Calculated properties

| compound | space group | case | functional | remark | result |
|---|---|---|---|---|---|
| AlN(0001) with 0.75 ML NH2 and 0.25 ML NH3 together capping every top Al atom | - | Cl atom (bonded to Mo; one of 2 alike) of intact adsorbed MoO2Cl2, 1.00 nm⁻² coverage | HSE06 ΔSCF on r2SCAN+rVV10 geometries | not checked against measurements; the slab has an unscreened polarization field; less sure, as electrons probably drifted into a level that the hole pulls down | Cl 2p3/2 BE shift (reference: Cl attached to Mo in MoO2Cl2 vapor) -3.64 eV |
| amorphous Ga-Zn oxide (Ga:Zn = 1:5) | - | Zn atom (bonded to 4 O; 3.03 Å from the defect) (the higher in coupling of 2 such) at an O vacancy holding two H (charge 0; as two H on metals; the missing O was bonded to 2 Ga and 1 Zn; nearest metals Ga at 1.7 Å, Zn at 1.9 Å, Ga at 2.9 Å, Zn at 3.4 Å and Zn at 3.6 Å) | r2SCAN meta-GGA | such values missed their lab check; a learned potential made the glass; includes a lasting rearrangement of the glass | ⁶⁷Zn NQCC (C_Q) -17.4 MHz; EFG asymmetry parameter η 0.63 |
| gaseous Ta(NtBu)(NEtMe)2 | - | name: (tert-butylimido)bis(ethylmethylamido)tantalum | ωB97X-D3(BJ) | - | lowest Hirshfeld spin population on one ethylmethylamido ligand 0.01; highest Hirshfeld spin population on one ethylmethylamido ligand 0.03 |
| H-covered Si(001)-(2×1) with rebonded SB step edges, apart from the reacting sites | - | reaction SiH2Cl2(g) → SiH2Cl* + Cl* (dissociative adsorption; SiH2Cl goes to the Ge atom and Cl to the Si atom) at two neighbouring rebonded atoms at a step's foot (bare Si and bare Ge), cell cross-section 4.73 nm² parallel to the surface | HSE06-D3(BJ)//r2SCAN+rVV10 | not checked against measurements | adsorption energy before reaction (negative if bound) -0.62 eV; energy of the product relative to the separated reactants -2.56 eV |
| the Σ33 (118)[1-10] symmetric tilt grain boundary in bcc Nb | - | - | LAK + Landauer transport | the same calculation in r2SCAN missed its lab check | areal resistance 0.620 fΩ m²; mean electron reflection probability 54.2 %; conductance per area from the Landauer formula 0.8738 ×10¹⁵ S/m² |
| In1 P1 | - | Al_In–v_In, at the global minimum of its migration energy profile | r2SCAN meta-GGA | this method missed its lab check | defect relaxation volume in charge state -3 at EF = E_VBM -31.0 Å^3; relaxation volume for q = -3, EF at the CBM -72.0 Å^3 |
| N dangling bond (backed by three Ga) near the interface of Si3N4 on the polar faces of GaN | - | 0.8 Å into the GaN from interface 2, the N face, (000-1), of GaN against Si3N4, total charge 0, reaction: N• + H2 → N-H + H | r2SCAN meta-GGA | one path at one site in one model; the released atom ends up bonded, not free; the start is hardly a minimum; the reactants have a lower arrangement; the products have a lower arrangement; only H's modes are counted, with one too many at the saddle; not checked against measurements | ZPE correction to the forward barrier (H) -0.019 eV; zero-point vibrational energy (ZPVE) correction to the forward barrier height, deuterium case -0.014 eV; zero-point vibrational energy correction to the reverse activation barrier, ordinary hydrogen (¹H) -0.286 eV; change in reverse barrier height due to zero-point energy, D case -0.202 eV; ZPE(final state) − ZPE(initial state), H isotope 0.267 eV; difference in zero-point energy between products and reactants, with deuterium 0.189 eV |
| non-crystalline In–Ga–Zn oxide with [In]:[Ga]:[Zn] = 1:3:2 | - | O atom (bonded to 1 Ga and 3 Zn at 1.89 to 2.07 Å), melt-quench model no. 4, without defects | HSE06 on r2SCAN geometries | such values missed their lab check; a learned potential made the glass | C_Q(¹⁷O) -2.07 MHz |
| α-cristobalite SiO2(101) with 4.9 single Si-OH groups per nm² | - | etch step (*O)2SiF2 + HCl(g) + H2O(g) → (*O)SiClF2 + *OH + H2O(g) (HCl breaking the Si-O back bond, with H2O as the proton's relay; once the site has reacted with 1 HF), simulation cell with a 1.63 nm² cross-section parallel to the surface | RPBE//r2SCAN+rVV10 | not checked against measurements | ΔE_rxn (separated reactants → separated products) 0.71 eV; lowest reaction energy found among the sites, separated reactants to separated products 0.25 eV; energy change from the separated reactants to the products as adsorbed, desorption not included 0.37 eV |
| otherwise H-terminated Ge(110) | - | band of the bend of GeH bonded to three Ge (4 modes per cell) at the reacting site after the step SiH2Cl2(g) → SiHCl2* + H* (at two bonded surface atoms (bare Ge and bare Ge)), cell covering 1.4 square nanometres | rev-vdW-DF2 | the product may have lower forms | intensity-weighted ⟨ν̃_harm⟩ 540 1/cm |
| monoclinic Ga9 Ni13 | C2/m | r2SCAN-optimized geometry with lattice parameters b < c < a | HSE06 + Boltzmann transport with a constant relaxation time | the same calculation in r2SCAN missed its lab check on Hall coefficients for a constant mean free path | direction-averaged ordinary low-field Hall coefficient RH at 295 K (negative for electrons) -0.032 ×10⁻¹⁰ m³/C |
| non-crystalline In–Ga–Zn oxide with [In]:[Ga]:[Zn] = 4:2:3 | - | metal with a share of the trapped electrons at interstitial H (charge -1; with two electrons trapped on metals) | HSE06 ΔSCF on r2SCAN geometries | not checked against measurements; a learned potential made the glass; without the cell's charged background, about 0.2 eV higher per unit of positive charge; most sites may ionize in a larger cell; some sites include a lasting rearrangement of the glass; most sites are probably less stable than at charge +1 | site-averaged In 3d CLS (28 In sites, site BE minus mean In BE in the defect-free film) -0.54 eV; In 3d BE shift vs. the defect-free film's In mean (lowest of 28 In sites) -1.23 eV; maximum ΔEB(In 3d) over 28 In-occupied sites, referenced to the mean for In in the defect-free film 0.09 eV; ΔEB(In 3d) relative to the In average in the defect-free film (mean of the 8 sites coordinated to 3 O) -0.50 eV; ΔEB(In 3d) relative to the In average in the defect-free film (mean of the 15 sites coordinated to 4 O) -0.56 eV; ΔEB(In 3d) relative to the In average in the defect-free film (mean of the 5 sites coordinated to 5 O) -0.56 eV |
| hexagonal Ti | P6_3/mmc | Ti-site Mg at an ⟨a⟩ edge dislocation of the prismatic slip system, 1/3⟨11-20⟩(1-100) slip system, line direction ξ = [0001], 1 defect per 9.2 Å of line length | RPBE on PBEsol geometries | the same calculation in r2SCAN missed its lab check in other metals | Eb to the dislocation, positive if attractive 0.25 eV |
| Si36N22C28H54 model of a-SiCN:H at 39 at% H | - | reaction Si-CH3 + H2O → Si-OH + CH4 of one molecule with one Si-CH3 bond, minimum from a search over such bonds | PBE0-D3(BJ) on r2SCAN+rVV10 geometries | the same calculation in r2SCAN+rVV10 missed its lab check on reaction energies; the glass is a bond-switching model | net reaction energy (zero at infinitely separated molecule and glass, byproduct evolved as free gas, exothermic negative) -1.56 eV |
| (0001) surface of β-Si3N4 bearing 6.0 NH2 and 6.0 NH per square nanometer | - | band of the bend of NH bonded to Hf and Si (one mode per cell) at the reacting site after the step N-H* + Hf(MeCp)2Me(OMe) → N-Hf(MeCp)2(OMe)* + CH4, cell covering 1.5 square nanometres | rev-vdW-DF2 | such values missed their lab check in r2SCAN+rVV10; the product may have lower forms | band position (harmonic approximation) 1071 1/cm |
| free-standing GaTe monolayer with an O adatom | - | - | HSE06 hybrid DFT | the same atoms are lower as another defect; not checked against measurements | binding energy of the free neutral atom to the sheet (positive if bound) 3.26 eV |
| a-InGaZnO4 (low density, 5.24 g/cc) | - | O atom (neighbours Ga at 1.83 Å (which has 4 O), Ga at 1.83 Å (4 O), In at 2.20 Å (6 O)), quenched structure 3, no defects, broadening of 1 eV, energy axis shifted so the ZnO peak matches experiment | r2SCAN with a full core hole | not checked against measurements; a learned potential made the glass | absolute height of the 1st of 3 peaks in the oxygen K-edge absorption spectrum 1.17 Mb; O K-edge XAS intensity at the top of peak 2 of 3 (as a cross section) 0.88 Mb; σ_abs at the 3rd of 3 O K-edge peaks 0.46 Mb |
| (0001) face of ruthenium with 25% of its hcp hollows filled by oxygen in a 2×2 superstructure | - | Si atom (in C3H9Si; bonded to 3 C, and to O of the surface) of reacted SiMe3Cl (split into C3H9Si (on O) and Cl (on Ru)), 0.99 nm⁻² coverage | r2SCAN ΔSCF on r2SCAN+rVV10 geometries | not checked against measurements; other products may be lower | Si 2p3/2 CLS (reference: Si bonded to 3 C and Cl in gaseous SiMe3Cl, adsorbate-free surface WF added) -1.30 eV; initial-state part of the Si 2p3/2 shift (relative to Si bonded to 3 C and Cl in gaseous SiMe3Cl, after adding the adsorbate-free surface's work function) 0.36 eV; final-state (screening) part of the Si 2p3/2 shift (relative to Si bonded to 3 C and Cl in gaseous SiMe3Cl, after adding the adsorbate-free surface's work function) -1.66 eV |
| rutile SnO2 | - | Mn_Sn center, each chemical potential set to the energy per atom of the pure element | rev-vdW-DF2 with HSE06 band edges | not checked against measurements | formation energy with the Fermi level at midgap 0.05 eV; equilibrium charge state for a mid-gap Fermi level 0.00 e |
| unsupported 6-cation-layer ZrO2 (001) slab cleaved from the centrosymmetric orthorhombic Pbcn phase | - | hkl in the 5.0 × 5.6 × 5.2 Å cell setting, 1 H2O/28 Å² adsorbed on each face | LDA on r2SCAN+rVV10 geometries | not checked against measurements | ΔE_bulk of the parent phase relative to the m-phase (P21/c) 198.1 meV per cation |
| N in place of one Ta atom 0.9 Å below the N-terminated ε-TaN(10-11) surface | - | relaxed N position: off-site | BEEF-vdW on rescaled rev-vdW-DF2 geometries | the same calculation in rev-vdW-DF2 missed its lab check on pure metals; metastable, as a structure with a displaced host atom lies over 1 eV lower | substitution energy of N for Ta (N referenced to gas-phase NH3 minus 3/2 H2, Ta to solid Ta) 3.78 eV; segregation energy ΔE_seg referenced to a like site 3.3 Å beneath the surface (negative values favour this site) -1.92 eV |
| wurtzite GaN with Be on 16.7% of the cation sites and Sn on 16.7% of the cation sites | - | stress-free, one quasi-random Ga32Be8Sn8N48 cell | DFT-LDA | not checked against measurements | static relative permittivity εr normal to c at constant strain 10.95; clamped static relative permittivity along the c axis 12.21 |
| aqueous cleavage of the Si-Si bond of SiF-Si across the dimer of a nine-atom cage cut from Si(100) and capped with H (a cluster model of silicon) by F⁻ | - | 1 M etchant, 3 more waters treated explicitly, associative channel | PBE0-D3(BJ)/SMD//B3LYP-D4 | this method missed its lab check; the change with temperature is unreliable | per-bond log10 TST rate (rate in s⁻¹) for 1 M etchant at T = 80 °C 3.4 |
| a free-standing (-101) film of 5 cation layers cut from monoclinic (P21/c) HfO2 | - | bare | r2SCAN+rVV10 | the same calculation in HSE06 missed its lab check; the k-mesh can miss a band edge | ionization energy (IE) from the bulk VBM to the mean vacuum level of the two faces 7.13 eV |
| O interstitial in amorphous Ga2O3 | - | peroxo species when q = 0, r(O–Ga) = 1.93, 2.05 Å and, for the partner atom, r(O′–Ga) = 1.85, 2.02 Å | HSE06 (relaxed in HSE06) | a learned potential made the glass; not checked against measurements, and a related check on crystals missed; one site in one model | Ec − ε(0/−1) 1.45 eV; Ec − ε(−1/−2) 2.22 eV; ε(0/−2) − Ev 1.86 eV; ε(0/−1) − Ev 2.24 eV; ε(−1/−2) − Ev 1.48 eV |
| Ba4Bi3 | I-43d | r2SCAN structure | HSE06 hybrid DFT | without dispersion, so weakly bound layers or chains may lie too far apart | G/A (ballistic) across (001) 0.174 ×10¹⁵ S/m²; G/A (ballistic) across (110) 0.167 ×10¹⁵ S/m²; G/A (ballistic) across (111) 0.167 ×10¹⁵ S/m² |
| Ta substituted for one Mo atom 4.6 Å beneath the Mo/Si-terminated tetragonal MoSi2(110) surface | - | - | BEEF-vdW on rescaled rev-vdW-DF2 geometries | the same calculation in rev-vdW-DF2 missed its lab check on pure metals | E_sub (Ta replacing Mo, solid Ta and Mo as references) 0.47 eV |
| bare Pt(111) surface | - | MoCl5 adsorbed on a full inhibitor layer of trimethoxy(propyl)silane (bound by Si(nPr)(OMe)3 → SiC6H15O3* + ½ H2; 1.8 per nm²), less one molecule per cell,, cell footprint 1.67 nm² | r2SCAN+rVV10 | - | shortest Cl–Pt distance between the molecule and the surface (Cl in the molecule, Pt in the surface) 2.40 Å; shortest Mo–Pt distance between the molecule and the surface (Mo in the molecule, Pt in the surface) 2.54 Å; height of the precursor's Mo relative to the undisturbed layer's topmost non-H atom -3.2 Å; total Bader charge of the adsorbed molecule -0.62 e |
| vacancy-compensated In-doped Pca2₁ ZrO2, In on 6.25% of cation sites and vacancies on 1.56% of O sites | - | (111) growth plane, +2% biaxial strain, disorder represented by a single quasi-random Zr30In2O63 supercell | DFT (PBEsol) | not checked against measurements | direction-averaged clamped-strain static permittivity 29.3; static relative permittivity εr along the film normal at constant strain 27.7; ⟨ε∞⟩ 5.45; low-frequency dielectric constant along [100], the long axis, at constant strain 23.4; clamped static relative permittivity along b 31.3; polar-axis (c) static dielectric constant, strain-clamped 33.3 |
| SiMe3(OEt) adsorbed on 4H-SiC(0001), with one OH on each top Si atom | - | coverage 1.02 per nm², intact | rev-vdW-DF2//r2SCAN+rVV10 | not checked against measurements; an idealized termination | adsorption energy, defined as E(adsorbate/surface) − E(surface) − E(free adsorbate) -0.51 eV |
| cleavage of chain-like *C6 into *CCCC and *C2 on the Al-terminated (110) facet of Al3Ta | - | chain-C6: a chain of bare carbon atoms | harmonic transition-state theory on optB88-vdW//rev-vdW-DF2 | the same calculation in rev-vdW-DF2 missed its lab check on barriers | log10 kf(200 °C) in s⁻¹ 2.5; log10 kf(300 °C) in s⁻¹ 4.2; log10 kf(400 °C) in s⁻¹ 5.4; log10 of the reverse rate constant in s⁻¹ at 300 °C, per site at unit coverages 7.1 |
| H⁻ formation from gaseous SnH2(NH2)2 by electron-induced ion-pair dissociation, leaving SnH(NH2)2⁺ | - | - | r2SCAN-D4//ωB97X-D3(BJ) | not checked against measurements | 0 K thermochemical limit for the reaction 8.94 eV |